## In2La6C (Fm-3m, No. 225), point defect Zn_In, sublattice concentration 1/8
r²SCAN+rVV10 results
density of states N(E) averaged over approximately E_F ± 0.4 eV: 0.940 states/eV per atom

## Pd4RhFe4 (I4/mmm, No. 139)
SOGGA results
density of states N(E) averaged over approximately E_F ± 0.4 eV: 1.003 states/eV per atom
spin polarisation in the vicinity of the Fermi level: -52.80 %
largest on-site spin moment: 3.039 μ_B

## Co3Ru3MoW (P-6m2, No. 187)
r2SCAN meta-GGA results
density of states N(E) averaged over approximately E_F ± 0.4 eV: 0.822 states/eV per atom

## SnGe4C (Cm, No. 8), point defect In_Ge (next to 1 C), 6.25% In doping
HSEsol results
density of states N(E) averaged over approximately E_F ± 0.4 eV: 0.094 states/eV per atom

## La2Ag4InGa3 (P-4m2), Sn substituting for In, 1 in 4
v2-sregTM results
density of states N(E) averaged over approximately E_F ± 0.4 eV: 0.592 states/eV per atom

## Zn3Ni2Zr (P6/mmm, No. 191)
HSE03 results
density of states N(E) averaged over approximately E_F ± 0.4 eV: 0.481 states/eV per atom

## Sc10Ge4N3 (I4/mmm, No. 139), neutral point defect V_N (site 2 of 2), 34-atom supercell
HSEsol results
density of states N(E) averaged over approximately E_F ± 0.4 eV: 0.540 states/eV per atom

## GaPd6Cr (P4/mmm, No. 123)
r2SCAN meta-GGA results
density of states N(E) averaged over approximately E_F ± 0.4 eV: 0.952 states/eV per atom
spin polarisation in the vicinity of the Fermi level: 35.89 %
largest on-site spin moment: 3.347 μ_B

## TiPt4S3Se7 (P3m1), As substituting for S (site 1 of 3), 1 in 9
r2SCAN meta-GGA results
density of states N(E) averaged over approximately E_F ± 0.4 eV: 0.200 states/eV per atom

## Co2Rh3NiAl6 (Immm)
DFT (PBEsol) results
remark: doubtful: the average over energy may be far from the value at the Fermi level itself, and can even change the other way
density of states N(E) averaged over approximately E_F ± 0.4 eV: 0.481 states/eV per atom

## LaCu2Bi2S2O4 (I4/mmm), neutral Cu-on-S antisite, 33-atom cell
DFT-LDA results
density of states N(E) averaged over approximately E_F ± 0.4 eV: 0.322 states/eV per atom

## Sc4C2SSe (P-6m2, No. 187)
HISS results
density of states N(E) averaged over approximately E_F ± 0.4 eV: 0.012 states/eV per atom

## Cu3NiSc4 (P4/mmm, No. 123), neutral point defect V_Ni, 32-atom supercell
HSE06 hybrid DFT results
density of states N(E) averaged over approximately E_F ± 0.4 eV: 0.560 states/eV per atom

## ZnAu11Ba (P-1, No. 2), neutral point defect V_Au (next to 11 Au, 1 Ba and 1 Zn), 26-atom supercell
HSE06 hybrid DFT results
density of states N(E) averaged over approximately E_F ± 0.4 eV: 0.232 states/eV per atom

## Mo3W4C7 (P-6m2, No. 187), point defect Hf_W (site 2 of 2), 8.33% Hf doping
OFR2 results
density of states N(E) averaged over approximately E_F ± 0.4 eV: 0.248 states/eV per atom

## Zn6TiMg (P4/mmm, No. 123), point defect Cd_Mg, sublattice concentration 1/4
r²SCAN+SOC results
density of states N(E) averaged over approximately E_F ± 0.4 eV: 0.489 states/eV per atom

## Sn3GaAg4Sr2 (C222, No. 21), point defect Sb_Sn (4-fold site), sublattice concentration 1/9
r²SCAN-L results
density of states N(E) averaged over approximately E_F ± 0.4 eV: 0.446 states/eV per atom

## Rh6SrAs4 (P-6m2, No. 187)
optB86b-vdW results
density of states N(E) averaged over approximately E_F ± 0.4 eV: 0.483 states/eV per atom

## Al4Y3Ge2 (P31m, No. 157)
vdW-DF2 results
density of states N(E) averaged over approximately E_F ± 0.4 eV: 0.431 states/eV per atom

## B2 CoFe (Pm-3m), Ir substituting for Co, 1 in 16
DFT (PBEsol) results
density of states N(E) averaged over approximately E_F ± 0.4 eV: 0.900 states/eV per atom
spin polarisation in the vicinity of the Fermi level: -62.49 %
net μ_spin per cell: 70.62 μ_B
largest on-site spin moment: 2.774 μ_B

## Cu4La5P4O4Cl2 (I4/mmm, No. 139), neutral point defect Cl_Cu, 38-atom supercell
HISS results
remark: doubtful: the cell, or its vacuum, may be too small for this result
density of states N(E) averaged over approximately E_F ± 0.4 eV: 0.125 states/eV per atom

## In4Rh6NbTi (I4/mmm, No. 139)
HSE12s results
density of states N(E) averaged over approximately E_F ± 0.4 eV: 0.377 states/eV per atom
ΔE_mix vs. P4/mmm TiRh3In2 and P4/mmm NbRh3In2: 9.017 meV/atom

## TiZr7N8 (P4/mmm, No. 123), neutral point defect B_i, 32-atom supercell
HSE06 hybrid DFT results
density of states N(E) averaged over approximately E_F ± 0.4 eV: 0.251 states/eV per atom

## Bi2Ag5O6 (P-31m, No. 162), point defect Cu_Ag (3-fold site), sublattice concentration 1/15
DFT (PBEsol) results
density of states N(E) averaged over approximately E_F ± 0.4 eV: 0.335 states/eV per atom
net μ_spin per cell: 0.000 μ_B
largest on-site spin moment: 0.000 μ_B